Calculated properties

MgCl2 [Pmma] | r2SCAN+D3(BJ) | me*: 0.39 m_0
hexagonal-diamond Ge [P63/mmc], (10-10) surface, 10.4 Å film, hydrogen-capped | DFT-PBEsol | ionization energy: 4.3 eV
C15 ZrV2 [Fd-3m] | DFT-PBEsol | lattice parameter a: 7.258 angstrom; vs measured: a = 7.44 Å (C15, X-ray diffraction)
Mg2Zn2S3Se [#156], neutral magnesium-on-zinc antisite defect (next to 1 S and 3 Se), supercell of 32 atoms | DFT-PBEsol | average displacement of first-nearest-neighbor atoms away from the defect site: 0.078 angstrom | maximum change in position of a host atom: 0.109 angstrom